Simulation summary

* beta-Nb2C (space group P-31m): MACE-MPA-0 (machine-learned potential) energy relative to the P-3m1 structure 17.75 meV/atom